Simulation summary

r²SCAN run on Y5ZnSi2 (I4/mcm) finished: interband contribution to ε2 at 0.5 eV = 78, interband contribution to ε2 at 0.75 eV = 50, interband contribution to ε2 at 1 eV = 29, interband contribution to ε2 at 1.25 eV = 20, interband contribution to ε2 at 1.5 eV = 19, interband contribution to ε2 at 2 eV = 11
r²SCAN run on Cu1 Li3 Mg4 (P4/mmm, no. 123) finished: wavelength at the reflectance minimum = 520 nm, dip reflectivity R_dip = 69 %
r²SCAN run on Ca2 Ge4 Pt3 Zn1 (P-4m2, no. 115) finished: E_f = -0.73 eV atom⁻¹
r²SCAN run on Ni1 Rh2 Ta2 (Cmc21, no. 36) finished: main component Vzz of the EFG tensor at Ni = 1.07 ×10²¹ V/m², ηQ(Ni) = 0.50, absolute value of eQV_zz/h at the nickel nucleus = 4.20 MHz, highest Ni NQR frequency = 2.18 MHz
r²SCAN run on Ge2 Ni1 Pr1 (Cmcm, no. 63) finished: real relative permittivity (n² − k²) at 633 nm = 2.3, dielectric loss factor ε″ at 633 nm wavelength = 17
r2SCAN+U run on Ca2FeAl2Si3O12(OH) (P21/m) finished: hydrostatic pressure coefficient of the energy gap = -11.1 meV/GPa, calculated derivative of the band gap with respect to ln V = 1.33 eV, calculated direct-gap volume deformation potential aV = 1.30 eV, relative change in magnetic moment per unit volumetric strain, (dM/M)/(dV/V) = 0.02, bulk modulus −V(∂P/∂V) = 119 GPa
r²SCAN run on Zr4RhCu (Cmmm) finished: C11 = 187 GPa, C12 = 105 GPa, C13 = 106 GPa, C22 = 167 GPa, C23 = 102 GPa, C33 = 188 GPa
r²SCAN run on MnRuRhSi (F-43m) finished: net magnetization = 0.00 Bohr magnetons per atom